crystal	space group	functional	remark	highest zone-center phonon [cm-1]
RbAuBr3	C2/m	r2SCAN+rVV10	without LO-TO splitting	237
lithium bismuth selenide (LiBiSe₂)	R-3m, No. 166	r2SCAN+rVV10	without LO-TO splitting	233
ordered InI₀.₅Br₀.₅	Amm2, No. 38	r2SCAN+rVV10	without LO-TO splitting	97
cesium gallium oxide (CsGaO₂)	C2/c, No. 15	r²SCAN	without LO-TO splitting	661